DFT results

1. amorphous In-Ga-Zn-O (In:Ga:Zn = 5:1:6), In atom (bonded to 5 O at 2.13 to 2.54 Å), defect-free, quenched sample 2: HSE06 on r2SCAN geometries (remark: such values missed their lab check, which had only other elements; a learned potential made the glass) quadrupole coupling C_Q of ¹¹⁵In -196 MHz
2. Ca/Si co-substituted wurtzite GaN with cation-site fractions of 16.7% Ca and 16.7% Si, stress-free, one quasi-random Ga32Ca8Si8N48 cell, single domain: r2SCAN+rVV10 (remark: this method missed its lab check; functionals disagree widely) piezoelectric constant d33 4.0 pm/V, piezoelectric constant d33,f of a clamped film (along c) 2.56 pm/V